| Compound | Symmetry | Functional | Result |
|---|---|---|---|
| In3GaS4 | Pm | DFT (PBEsol) | CBM effective mass 0.26 m0 |
| Al2GaSe2S | Cm | PBE+D3(BJ) | average distance between Al and its 4 nearest neighbours 2.444 angstrom |